Computed values

With HSE06-D3(BJ)//r2SCAN+rVV10 with a ωB97M-V cluster correction, we obtain for the etch step (*O)3Si(OH) + HCl(g) → (*O)3SiCl + H2O(g) (HCl replacing OH) on a-SiO2 slab with a trimethylsilyloxy surface density of 2.1/nm² and a surface OH density of 2.1/nm² (at the Si atom initially coordinated to four O atoms at 1.60, 1.61, 1.62 and 1.65 Å, breaking the 1.62 Å bond, 1.45 nm² supercell) (remark: r2SCAN+rVV10 missed its lab check on barriers; one patch of a glass that a learned potential made; one site of one small amorphous model) an activation barrier (from the adsorbed state) of 1.26 eV, a transition-state energy (relative to the separated reactants) of 1.02 eV, a reverse barrier (from the adsorbed products) of 0.57 eV and an overall barrier (largest rise from any state to a later one, desorption included) of 1.26 eV.